DFT results

| compound | space group | system | method | remark | Ru site-projected magnetic moment inside the PAW augmentation sphere, defect charge +5 [Bohr magnetons] | Ru site-projected magnetic moment inside the PAW augmentation sphere, defect charge +3 [Bohr magnetons] | Ru site-projected magnetic moment inside the PAW augmentation sphere, defect charge +1 [Bohr magnetons] | Ru site-projected magnetic moment inside the PAW augmentation sphere, defect charge -1 [Bohr magnetons] |
|---|---|---|---|---|---|---|---|---|
| magnesium aluminium oxide spinel | Fd-3m | Ru in an interstitial position | r2SCAN | the spin is unsure; a lower state may be missing | 2.17 | 0.82 | 0.84 | 0.81 |